First-principles data

r2SCAN+rVV10 gives the reaction O-H* + Ta(NMe2)5 → O-Ta(NMe2)4* + HNMe2 (Ta(NMe2)5 = pentakis(dimethylamido)tantalum) at a full inhibitor layer of bis(dimethylamino)dimethylsilane (bound by SiMe2(NMe2)2 + H* → SiC4H12N* + C2H7N; 2.1 per nm²), less one molecule per cell, on amorphous SiO2 with 4.1 OH per nm² (1.45 nm² cell) (remark: one patch of a glass that a learned potential made; the reference layer relaxed to a lower form; the slab has a lower form) a Bader charge of the reacting O atom at the transition state of -1.54 e, a Bader charge of the reacting H atom at the transition state of 0.59 e, a Bader charge of the reacting Ta atom at the transition state of 2.62 e and a Bader charge of the reacting N atom at the transition state of -1.21 e.